First-principles data

Q: What does DFT (r2SCAN) give for orthorhombic La6Pd2Ga in Immm?
A: The states at the Fermi level per eV per atom of its element (La 5d) is 0.98, the states at the Fermi level per eV per atom of its element (La 4f) is 0.12, the states at the Fermi level per eV per atom of its element (Pd 4d) is 0.12, the states at the Fermi level per eV per atom of its element (Ga 4s) is 0.042 and the states at the Fermi level per eV per atom of its element (Ga 4p) is 0.33.

Task: estimate the DFT (r2SCAN) result for trigonal HfCoCuAl in P-3m1.
Answer: states at the Fermi level per eV per atom of its element (Hf 5d) 0.58, states at the Fermi level per eV per atom of its element (Co 3d) 0.59, states at the Fermi level per eV per atom of its element (Cu 3d) 0.083 and states at the Fermi level per eV per atom of its element (Al 3p) 0.42

Q: What does DFT (r2SCAN) give for tetragonal Y12Al7As in I4/mcm?
A: The states at the Fermi level per eV per atom of its element (Y 4d) is 0.58, the states at the Fermi level per eV per atom of its element (Al 3p) is 0.14, the states at the Fermi level per eV per atom of its element (As 4s) is 0.002 and the states at the Fermi level per eV per atom of its element (As 4p) is 0.11.

Q: What does DFT (r2SCAN) give for orthorhombic CaYPtAu in Amm2?
A: The states at the Fermi level per eV per atom of its element (Ca 3d) is 0.44, the states at the Fermi level per eV per atom of its element (Y 4d) is 1.04, the states at the Fermi level per eV per atom of its element (Pt 5d) is 0.14 and the states at the Fermi level per eV per atom of its element (Au 5d) is 0.053.